crystal & symmetry & method & remark & ΔH$_f$ [eV/atom] \\
\hline
In$_5$AlP$_6$ (indium aluminum phosphide) & Pmm2, No. 25 & DFT-r2SCAN & - & -0.43 \\
Mo-Ru-Rh-Al compound MoRu$_3$RhAl$_3$ & Amm2, No. 38 & OFR2 & - & -0.61 \\
NaCu$_3$S$_2$ (sodium copper sulfide) & P$\bar{3}$m1, No. 164 & DFT-PBEsol & - & -0.39 \\
Hf2Pd2LiAg & Amm2 & MACE-MPA-0 (machine-learned potential) & - & -0.41 \\
Ga$_4$NP$_3$ & R3m, No. 160 & DFT-r2SCAN & - & -0.36 \\
VHfWC$_3$ (vanadium hafnium tungsten carbide) & P$\bar{3}$m1, No. 164 & DFT-PBEsol & - & -0.46 \\
Sr5S4Se & C2/m & AM05 & doubtful: it includes the strain energy of another functional's geometry & -2.07 \\
Ca$_2$AuAs (calcium gold arsenide) & Fm$\bar{3}$m, No. 225 & DFT-PBEsol & - & -0.96 \\